{"formula": "orthorhombic Y3CBi(110) surface", "sg": "Cmmm, orthorhombic", "xc": "the study of adsorption in BEEF-vdW (on RPBE's structures)", "spread of the adsorption energy of O over BEEF-vdW's ensemble [eV]": 0.46}